| Formula | Symmetry | Theory | Long-wavelength index of refraction | Electronic dielectric constant | Index of refraction at 589 nm | Long-wavelength birefringence | Optical birefringence at 589 nm | Abbe number Vd |
|---|---|---|---|---|---|---|---|---|
| SnK2Cl2F4 | I4/mmm | r²SCAN shifted to the HSE06 gap | 1.47 | 2.18 | 1.49 | 0.068 | 0.074 | 57 |